First-principles data

Calculations on KBe$_{2}$BO$_{3}$F$_{2}$ (R32) ((10$\bar{1}$0) plane strained biaxially by -1.5%) with PBEsol yield an energy relative to the unstrained cell of 2.178 meV/atom and a mean in-plane stress, positive in tension of -1.980 GPa.
With r2SCAN+rVV10, we obtain for Ta$_{3}$NbCo$_{4}$Ge$_{4}$ (P$\bar{4}$3m) (uniaxial [110] strain of +1%) an energy relative to the unstrained cell of 1.366 meV/atom and a uniaxial stress, positive in tension of 2.911 GPa.
Calculations on Hf2NbV5S12 (P1) (+3.6% biaxial strain in the (001) plane) with MACE-MPA-0 (machine-learned potential) yield an energy relative to the unstrained cell of 12.61 meV/atom and a mean in-plane stress, positive in tension of 2.670 GPa.
With LDA, we obtain for barium calcium tungstate (Ba$_{2}$CaWO$_{6}$) (C2/m) (uniaxial [001] strain of -2%) an energy relative to the unstrained cell of 3.231 meV/atom and a uniaxial stress, positive in tension of -3.518 GPa.
With vdW-DF-cx, we obtain for 2H-tungsten ditelluride (P6$_{3}$/mmc) (uniaxial [0001] strain of -1.6%) an energy relative to the unstrained cell of 1.120 meV/atom and a uniaxial stress, positive in tension of -1.094 GPa.
Calculations on In2GaAlSe4 (C2) (+1.5% biaxial strain in the (001) plane) with r2SCAN yield an energy relative to the unstrained cell of 1.398 meV/atom and a mean in-plane stress, positive in tension of 0.467 GPa.
With PBEsol, we obtain for LaAgMo2O8 (I-4) (+3% biaxial strain in the (001) plane, other dimensions held) an energy relative to the unstrained cell of 13.16 meV/atom and a mean in-plane stress, positive in tension of 4.685 GPa.
Calculations on ScRhZn4 (F-43m) (+2.4% uniaxial strain along [001], other dimensions held) with r2SCAN yield an energy relative to the unstrained cell of 6.136 meV/atom and a uniaxial stress, positive in tension of 5.545 GPa.